Computed values

When Ni2RhPdSi2 (nickel rhodium palladium silicide) (P4mm, #99) is calculated with r2SCAN meta-GGA, the elastic constant (C11) is 269 GPa, the elastic constant (C12) is 202 GPa, the elastic constant (C13) is 172 GPa, the elastic constant (C33) is 376 GPa, the elastic constant (C44) is 92.6 GPa and the elastic constant (C66) is 130 GPa.